Computed values

Compound & Space group & System & Method & Remark & Result & measured \\
\hline
WC2 & R-3m & - & r2SCAN & - & compression modulus 389 GPa & - \\
Mn5Co6Si & Immm & (001) biaxial strain, ε∥ = +4.5%, ε⊥ = 0 & PBEsol & - & calculated electronic band gap 0.00 eV & - \\
GeH2Cl2 & C2/m & - & r2SCANh+SOC & - & calculated electronic band gap 3.59 eV & - \\
LuTlSe2 & R-3m & - & r2SCAN & - & density 7.941 g cm⁻³; mean NN distance 2.948 Å; a-axis lattice constant 4.089 Å; lattice parameter c 23.28 Å; average distance from the Lu site to its 6 nearest neighbors 2.826 Å & a = 4.11, c = 23.22 Å (α-NaFeO2 type) \\
RhCu7 & Fm-3m & - & HSE06 & - & calculated electronic band gap 0.00 eV & - \\
Co3AgCu2 & P3m1 & - & PBEsol+SOC & - & calculated electronic band gap 0.00 eV & - \\
K3MgZn2Sb3O12 & C2 & - & PBEsol0 & - & calculated direct gap Eg,dir 4.626 eV & - \\
Ba3PSb & Pmmn & - & DD-r2SCANH & - & calculated direct gap Eg,dir 1.286 eV; optical transition energy (median) 3.758 eV & - \\
Co2Pt2NiAl5 & Amm2 & +2.4% axial strain in the [010] direction & PBEsol & - & maximum first-shell bond length around platinum 3.146 Å; mean ε_trans -0.987 % & - \\
MnCo & Pm-3m & - & PBEsol+DMFT & - & maximum long-time d-shell magnetic moment in the paramagnetic phase 3.136 μ_B; largest instantaneous d-shell magnetic moment 3.390 μ_B & - \\
ScNb2Al4 & I4/mmm & - & HISS & - & calculated electronic band gap 0.00 eV & - \\
Sc2IrNi2Pt & P1 & - & HSE12s & doubtful: it includes the strain energy of another functional's geometry & energy difference ΔE with respect to the C2/m ordered configuration 27.02 meV atom⁻¹ & - \\